{"formula": "amorphous InGaZnO4", "case": "O atom (bonded to 3 In and 1 Zn at 2.00 to 2.35 Å), undefected host, quenched structure no. 2", "xc": "r2SCAN with semicore states", "remark": "such values missed their lab check; a learned potential made the glass", "oxygen-17 quadrupolar coupling C_Q [MHz]": -1.74}